Calculated properties

[r2SCAN meta-GGA] orthorhombic Ti2SiGe3 (C2221, No. 20): volume = 15.4 Å³ per atom